First-principles data

Crystal  Symmetry  Case  Functional  Remark  VBM depth below vacuum [eV]
Hg₃Se₂Te₃Zn₂(010) surface  Cm, monoclinic  film thickness 8.7 Å  HSEsol  -  5.66
GaMgNO(100) surface  Pca2₁, orthorhombic  film thickness 8.4 Å  SOGGA  -  4.96
Li2SrSnSe4  I-42m  (100) surface, 7.0 Å film  TASK  -  6.70
CdO  -  (101) thin film, approximately 10 Å thick  DFT-HSE06  -  6.57
Br₂ClIn  P1, triclinic  2D sheet, 1 layer thick  mTASK  -  8.07
AlClS  -  neutral missing aluminum atom (v_{Al}) in a sheet, cell size N_atoms = 36  DFT-HSE06  doubtful  8.85
BiO₃Sc(001) surface  Pnma, orthorhombic  film thickness 11.1 Å  DFT-HSE06  -  5.47
Bi2Sb4S4Te5  Cm  sheet, 1 layer  HSE06+D3(BJ)  -  5.45
Br₂CaHg(112̄0) surface  R3̄m, rhombohedral  film thickness 8.3 Å  DFT-PBEsol  -  4.72
AlO₄V(001) surface  C2/m, monoclinic  film thickness 6.0 Å  DFT-PBEsol  -  7.09
Ga₂SeTe  P6₃mc, hexagonal  2D sheet, 1 layer thick  DFT-r2SCAN  doubtful  5.74
PtSSe  Cm  sheet, 2 layers  SCAN+rVV10  doubtful  5.64
HfSe₆Sn₂  P3̄1m, trigonal  2D sheet, 1 layer thick  MS2  -  6.35
ClNdTe  -  (001) thin film, approximately 8 Å thick  MS0  -  6.06
Cd₂HgS₃(100) surface  Cmc2₁, orthorhombic  film thickness 18.6 Å  DFT-PBEsol  -  5.77
RbBeI3  C2/m  (001) surface, 12.0 Å film  DFT-r2SCAN  -  6.02
AsCsCu(010) surface  C2/m, monoclinic  film thickness 6.2 Å  r2SCAN+SOC  -  3.06
Hg2SiS4  I-42m  (101) surface, 10.1 Å film  DFT-HSE06  -  6.85
CaOCl  -  sheet  DFT-HSE06  -  8.41
Ca₂Cl₅Rb(100) surface  Immm, orthorhombic  film thickness 8.4 Å  BLYP+D3(BJ)  -  6.23
AsCsH₂(010) surface  Cm, monoclinic  film thickness 14.8 Å  SCAN+rVV10  -  3.51
Bi₂CaO₄(010) surface  Fdd2, orthorhombic  film thickness 8.9 Å  DFT-r2SCAN  -  5.06
GaAl3AsSb3  P3m1  (11-20) surface, 6.4 Å film  DFT (LDA)  -  5.24
CdSe₂Zn(112̄0) surface  R3m, rhombohedral  film thickness 4.1 Å  DFT-PBEsol  -  5.78